Simulation summary

Compound  Symmetry  System  Functional  Result
Al$_2$Se$_3$  -  slab model of the (110) surface, about 7 Å thick, with S for the outermost Se  DFT-r2SCAN  calculated band gap 3.19 eV
ZnInAsTe  R3m  (11-20) surface, 8.6 Å film  DFT-HSE06  mean distance to the nearest neighbour 2.536 Å; distance between the film's outermost nuclei 7.075 Å; shortest distance between two atoms 2.425 Å
La$_5$CoAu$_2$  Pbam  -  r2SCAN+rVV10  energy of formation -0.47 eV per atom
CdI2-type SiS$_2$  -  Se$_{S}$ defect, 1 in 36  r2SCAN+D3(BJ)  lattice constant a 3.280 Å; lattice constant c 5.862 Å; mean distance from the doped site to its 3 nearest neighbours 2.417 Å; change in volume per atom 0.580 %